First-principles data

the gas-phase protolysis Pt(MeCp)(CH3)3 + CH3CH2OH → Pt(CH3CH2O)(MeCp)(CH3)2 + CH4 / ωB97X-D3(BJ) / new Pt–O bond length in the first product 2.00 Å / Mayer's bond order for the new platinum-oxygen bond in the first-listed product 0.70 / Hirshfeld charge of Pt in the first product 0.55 e / length of the newly formed H–C bond in the second product 1.10 Å / H-C Mayer BO (bond formed, product 2) 1.00